PBEsol gives orthorhombic Cu2CoSnS4 (No. 42) (-3% strain applied along the [010] axis) a max. atomic spin moment ms of 1.845 Bohr magnetons, an energy relative to the unstrained structure of 4.880 meV atom⁻¹ and a uniaxial tensile stress (negative in compression) of -2.645 GPa. r²SCAN predicts that orthorhombic CoVO3F (No. 36) has a max. atomic spin moment ms of 2.900 Bohr magnetons. PBEsol+SOC predicts that C12H11Cl3CoN6 (P-1) (at 1 GPa) has a max. atomic spin moment ms of 2.396 Bohr magnetons and a largest magnitude of the atomic orbital moment μL of 0.164 Bohr magnetons. LDA gives rhombohedral NaCrTe2 (No. 166) a max. atomic spin moment ms of 3.074 Bohr magnetons.